First-principles data

r2SCAN+rVV10 gives initially clean Cu(111) after adsorption of 13.7 Cl atoms per nm² (in-plane supercell area: 0.66 nm2) (remark: a rebuilt layer, which a real surface needn't reach; from a provisional projection) a ⟨ICOHP⟩ of intact Cu–Cu back bonds, before modification, surface Cu sites taking up 1 added Cl of -0.84 eV and a ⟨ICOHP⟩ of intact Cu–Cu backbonds, after modification, surface Cu with 1 added Cl of -0.83 eV.